Computed values

Q: What does LAK on r2SCAN geometries give for an O atom (neighbours Ga at 1.84 Å (which has 4 O), Ga at 1.91 Å (5 O), Zn at 2.09 Å (4 O), In at 2.65 Å (6 O); 2.54 Å from the defect) at interstitial H (charge -1; as H on metal; nearest metals Zn at 1.8 Å, Zn at 2.0 Å, Ga at 2.0 Å, Ga at 2.8 Å and Zn at 3.1 Å) in amorphous InGaZnO4 (cooled at 3 K/ps) (remark: such values missed their lab check; a learned potential made the glass; usually not the lowest form at this charge)?
A: The quadrupole coupling C_Q of ¹⁷O is -3.18 MHz and the field-gradient asymmetry η is 0.74.

Task: estimate the r2SCAN+rVV10 result for MoS2 (monolayer) after 1:2 replacement of sulfur by oxygen (2.9 S nm⁻² replaced) (1.40 nm² cell) (remark: a rebuilt layer, which a real surface needn't reach; this coverage is unstable against its neighbours, or a lower structure was missed).
Answer: shift of the vacuum level from the unmodified surface (against the potential deep in the slab) 0.29 eV

Q: What does HSE06-D3(BJ)//r2SCAN+rVV10 give for the reaction O-[C3H9Si]* + InCp → O-In* + [C3H9Si]C5H5 (InCp = (cyclopentadienyl)indium) at a full inhibitor layer of (dimethylamino)trimethylsilane (bound by SiMe3(NMe2) + H* → SiC3H9* + C2H7N; 2.8 per nm²) on amorphous SiO2 surface with an OH density of 4.1 nm⁻² (1.45 nm² cell) (remark: not checked against measurements; one patch of a glass that a learned potential made; the slab has a lower form)?
A: The transition-state energy (relative to the separated reactants) is 2.09 eV, the activation barrier (from the adsorbed state) is 2.57 eV, the reaction energy (from the separated reactants to the adsorbed products) is 0.62 eV and the reaction energy (from the separated reactants to the separated products) is 1.23 eV.

Task: estimate the r2SCAN+rVV10//rev-vdW-DF2 result for the ligand dissociation step Ru(cyclo[CCHCHCHCHCH])(ad) → cyclo[CCHCHCHCHCH](ad) + Ru(ad) on the Al-terminated (100) facet of RuAl (remark: the same calculation in rev-vdW-DF2 missed its lab check; only an estimate, as no saddle converged).
Answer: activation barrier from the adsorbed reactant 1.14 eV

Task: estimate the LAK on r2SCAN geometries result for an In atom (bonded to 5 O; 3.38 Å from the defect) at interstitial H (charge +1; as a hydroxyl; nearest metals In at 2.6 Å, Ga at 2.6 Å, In at 2.6 Å, Ga at 2.6 Å and In at 2.9 Å) in amorphous InGaZnO_x (In/Ga/Zn molar ratio 2/1/1) (remark: such values missed their lab check, which had only other elements; a learned potential made the glass; includes a lasting rearrangement of the glass).
Answer: quadrupole coupling C_Q of ¹¹⁵In 198 MHz

Task: estimate the r2SCAN ΔSCF on HSE06 geometries result for an N atom (bonded to 1 H at 1.01 Å and 3 Si at 1.77 to 2.02 Å; 2.6 Å from the defect's centre; 3.0 Å into the amorphous Si3N4 from the interface) at an N dangling bond (backed by two Si) (charge -1; 1.3 Å into the amorphous Si3N4 from the interface) in a stack of SiO2 over Si3N4 (model #2) (remark: atoms' shifts narrowly missed their lab check; one small model of the interface).
Answer: core-level N 1s binding-energy shift (relative to the mean line inside the amorphous Si3N4 without the defect) -0.64 eV

Q: What does r2SCAN+rVV10 give for the band of the bend of SiH bonded to Ge and two Si (2 modes per cell) at the reacting site before the step GeH3* → GeH* + H2(g) (at two bonded surface atoms (Ge-GeH3 and Ge-H)) on otherwise hydrogen-terminated Si(110) surface (1.3 nm² cell) (remark: not checked against measurements; this method's intensities are noisy on Si and Ge, and weak ones by twofold or more)?
A: The infrared intensity (per cell, field normal to the surface) is 0.7 km/mol.

Task: estimate the hybrid DFT (HSE06) result for Mn on Hf's site in monoclinic HfO2 in P21/c (charge -2, spin 5/2, about C1 symmetry, nucleus: O with 3 Hf at 2.09 to 2.15 Å and 1 Mn at 2.44 Å, 2.44 Å from the atom with the most spin).
Answer: principal ¹⁷O hyperfine value (smallest in size) -3.61 MHz, principal ¹⁷O hyperfine value (middle in size) -3.78 MHz, principal ¹⁷O hyperfine value (largest in size) -6.98 MHz and core-polarization part of the isotropic ¹⁷O hyperfine coupling 0.49 MHz

Task: estimate the ωB97M-V/SMD//B3LYP-D4 result for the second transition state in the aqueous cleavage of the Si-N bond of SiH2(NH2)-NHSiH3 (a cluster model of hydrogen-rich nitride or polysilazane) by HF with H3O⁺ (3 further explicit waters, etchant at 1 mol/L, its parts already together, associative path; at this point: 4 H transfers).
Answer: Si-N Wiberg bond order (bond to the leaving group) 0.64, intrinsic atomic orbital charge on the central Si 1.25 e and intrinsic atomic orbital charge on the leaving N -1.01 e

Task: estimate the unimolecular rate theory on ωB97M-V//PBE0-D3(BJ) result for gaseous PtF2 (10 Pa in 100 Pa of N2) (remark: this method missed its lab check on main-group rates; spin-orbit coupling is treated only roughly).
Answer: log10 of an upper bound on the total one-step unimolecular decomposition rate in s⁻¹ (100 °C) -46.1, log10 of an upper bound on the total one-step unimolecular decomposition rate in s⁻¹ (200 °C) -34.1, log10 of an upper bound on the total one-step unimolecular decomposition rate in s⁻¹ (300 °C) -26.3 and log10 of an upper bound on the total one-step unimolecular decomposition rate in s⁻¹ (400 °C) -20.9

Q: What does PBEsol (partly with r2SCAN force constants) + T-matrix and Boltzmann transport give for a Cl atom occupying an O lattice site (ClO) in beta-gallium oxide (threefold (two octahedral Ga neighbors) O site, charge +1, no free-carrier scattering, 1e20 defects/cm³, averaged over directions) (remark: the same calculation in r2SCAN missed its lab check on dopants that give free carriers; the defect's scattering is probably a little low; probably a little high, from the phonon mesh)?
A: The reduction of the lattice thermal conductivity at 300 K is 11 % and the added thermal resistivity at 300 K is 6.9 m K/kW.

Task: estimate the one-shot HSE06 on r2SCAN+rVV10 orbitals and geometries result for a free-standing (001) film of 2 cation layers cut from polar orthorhombic (Pca21) ZrO2 (polar axis c, with 2 H2O taken up on each face and 1 × (H⁺ taken off on the positive face and H⁺ added on the negative face) per 27 Å² cell) (remark: not checked against measurements; sensitive to the arrangement of H; the k-mesh can miss a band edge).
Answer: ionisation energy (polarization's positive face) 6.90 eV, ionisation energy (polarization's negative face) 6.54 eV, electron affinity (polarization's positive face) 1.21 eV, electron affinity (polarization's negative face) 0.85 eV and calculated band gap (counting any surface states) 5.70 eV

Task: estimate the rev-vdW-DF2 result for CH2CC on the Si-terminated (111) surface of CoSi2.
Answer: shortest bond from adsorbate C to surface Si 1.80 Å, shortest bond from adsorbate C to surface Co 2.12 Å, longest C-C bond length within the adsorbate 1.43 Å and C-H bond length within the adsorbate 1.10 Å

Q: What does r2SCAN+rVV10 give for the reaction Si-O + CH3OH → Si-OCH3 + H-O of one molecule with one Si-O bond in organosilicate glass (SiCOH) with CH3/Si = 2/3 (Si27C18O45H54 model) (at one 1.62 Å bond picked as typical, with the attacked Si bonded to 4 O, and the leaving O to 2 Si at an angle of 145° to the bond, in the product) (remark: the glass is a bond-switching model)?
A: The Bader charge of the attacked Si is 3.26 e, the Bader charge of the leaving O is -1.50 e, the Bader charge of the molecule's O is -1.40 e and the Bader charge of the transferred H is 0.67 e.

Q: What does RPBE//rev-vdW-DF2 give for the reaction acac* → CH3C(O)CC(CH3)O* + H* on Ir(211) (acac: acetylacetonate)?
A: The activation barrier from the adsorbed reactant is 0.51 eV.

Q: What does harmonic transition-state theory on optB88-vdW//rev-vdW-DF2 give for the reaction Ni(CH2CHCH)* → Ni* + CH2CHCH* on Al/Ni-terminated NiAl(110) precovered with 6.4 Al(CH3) per nm² (0.94 nm² cell) (remark: the same calculation in rev-vdW-DF2 missed its lab check on clean surfaces' barriers; the layer rearranges into a higher form than its reference, and a lower one may exist; an adsorbed state may be short-lived; the barrier may be far too high, as the path may not begin at the reactant's lowest pose; the saddle has no imaginary mode on a rigid slab; the barrier may be too low, as DFT didn't follow the whole path)?
A: The log10 of the forward rate constant in s⁻¹ (200 °C) is 1.7, the log10 of the forward rate constant in s⁻¹ (300 °C) is 3.7, the log10 of the forward rate constant in s⁻¹ (400 °C) is 5.0 and the log10 of the backward rate constant in s⁻¹ (300 °C, per site at unit coverages) is 1.8.